BEEF-vdW gives iron copper nitride (FeCuN) in No. 129 (at p = 4 GPa) a density of states within about 0.2 eV of the Fermi level of 0.795 states/eV per atom, a spin polarisation near the Fermi level of -49.48 % and a largest spin moment on one atom of 1.934 μB.

HSE12s predicts that L12 Ni3Fe in No. 221 has a density of states within about 0.2 eV of the Fermi level of 0.144 states/eV per atom, a spin polarisation near the Fermi level of 47.97 % and a largest spin moment on one atom of 3.675 μB. In the lab, it shows an ordered moment of 3.1 μB (single crystal, for Fe, 300 K, atomically ordered, neutron scattering).

LDA (VWN) predicts that Ga2AlP2As in P-3m1 has a density of states within about 0.2 eV of the Fermi level of 0.433 states/eV per atom.

vdW-DF3-opt1 predicts that niobium hafnium boride (NbHfB2) in No. 38 (in the NbWB2 lattice) has a density of states within about 0.2 eV of the Fermi level of 0.366 states/eV per atom and a mean Fermi velocity of 4.919 10⁵ m/s.

OFR2 gives LiAu5Al in P4/mmm a density of states within about 0.2 eV of the Fermi level of 0.297 states/eV per atom.

vdW-DF-C09 gives cobalt zinc germanide (Co2ZnGe2) in No. 164 a density of states within about 0.2 eV of the Fermi level of 0.736 states/eV per atom.

LDA predicts that Sc3CoIn2 in P4/mmm (+2.4% biaxial strain in the (110) plane) has a density of states within about 0.2 eV of the Fermi level of 0.803 states/eV per atom, a largest spin moment on one atom of 0.086 μB and a mean in-plane stress, positive in tension of 3.256 GPa.

SG4 gives titanium copper antimonide (TiCu5Sb) in No. 123 a density of states within about 0.2 eV of the Fermi level of 0.725 states/eV per atom.

v2-sregTM predicts that NbNiPt in C2/c (+1.5% biaxial strain in the (001) plane) has a density of states within about 0.2 eV of the Fermi level of 0.713 states/eV per atom.

PBEsol predicts that intermetallic La2IrAg in No. 123 has a density of states within about 0.2 eV of the Fermi level of 0.771 states/eV per atom, a mean Fermi velocity of 5.533 10⁵ m/s, a shear modulus (Hill average) of 23.45 GPa, a Young's modulus (Hill average) of 64.43 GPa, an elastic constant C11 of 119.1 GPa and an elastic constant C12 of 59.73 GPa.

PBEsol+SOC predicts that yttrium scandium sulfide (YSc2S3) in No. 164 has a density of states within about 0.2 eV of the Fermi level of 0.464 states/eV per atom.

LDA gives MgSnSbBi in No. 160 a density of states within about 0.2 eV of the Fermi level of 0.241 states/eV per atom and a mean Fermi velocity of 4.025 10⁵ m/s.

WC predicts that InAlAsBi in No. 59 (in the InAlAsSb lattice) has a density of states within about 0.2 eV of the Fermi level of 0.356 states/eV per atom.

rVV10 gives OsOBr2 in No. 71 a density of states within about 0.2 eV of the Fermi level of 0.240 states/eV per atom and a mean Fermi velocity of 7.544 10⁵ m/s.

MS1 gives Al2B3As3Sb2 in No. 44 a density of states within about 0.2 eV of the Fermi level of 0.038 states/eV per atom.

r2SCAN gives CoIrSi4 in R-3m a density of states within about 0.2 eV of the Fermi level of 0.300 states/eV per atom, a Drude plasma energy (mean over directions) of 5.851 eV, a Drude plasma energy (in the basal plane) of 6.421 eV, a Drude plasma energy (along c) of 4.502 eV, a resistivity times mean free path, ρλ (mean over directions) of 11.45 10⁻¹⁶ Ω m² and a resistivity times mean free path, ρλ (in the basal plane) of 9.557 10⁻¹⁶ Ω m².